- *MoOCl$_2$ → *MoOCl + *Cl over Mo(111): RPBE//rev-vdW-DF2 (remark: this method puts whole depositions too far uphill) energy change of the surface reaction, each species adsorbed on its own -0.10 eV
- clean (111) surface of platinum, reaction BuSH → C4H9S* + H* (by C-H scission; BuSH = butanethiol), in-plane cell area 1.07 nm²: optB88-vdW//r²SCAN+rVV10 (remark: not checked against measurements; its electronic state is in doubt) annealed-surface reaction energy, separated reactants to adsorbed products -1.57 eV
- amorphous SiO$_2$ with 1.4 free OH per nm², ligand transfer O* + Htfac → O-H* + tfac* (tfac = trifluoroacetylacetonate), which hands tfac to a top Si atom (originally bonded to 4 O), 1.45 nm² slab cell: r²SCAN+rVV10 (remark: not checked against measurements; one patch of a glass that a learned potential made; other bonds change too; the site is in a strained three-membered ring; the surface is metastable, as it has a lower form) energy of the product relative to the separated reactants -1.41 eV
- reaction Ru(Me-amd)* + H* → Ru* + HMe-amd* on Ru(0001), HMe-amd: N,N'-dimethylacetamidine, Me-amd: N,N'-dimethylacetamidinate: RPBE//rev-vdW-DF2 (remark: this method puts whole depositions too far uphill) energy change of the surface reaction, each species adsorbed on its own 0.21 eV
- *W(CH$_3$)$_2$ → *W(CH$_2$)(CH$_3$) + *H over W(110): optB88-vdW//rev-vdW-DF2 (remark: this method puts whole depositions too far uphill) energy change of the surface reaction, each species adsorbed on its own -0.07 eV
- the reaction SiC* → C* + Si* on Rh(211): optB88-vdW//rev-vdW-DF2 (remark: not checked against measurements) energy change of the surface reaction, each species adsorbed on its own -0.94 eV